hydroxylated monoclinic ZrO2(001), with 7.5 bridging OH per nm², etch step *Zr + *OH + HF(g) + H2O(g) → *Zr-F + H2O(g) + H2O(g) (HF turning OH into H2O, with H2O as the proton's relay), 1.07 nm² cell; r2SCAN+rVV10; length of the new Zr-F bond in the product: 2.00 Å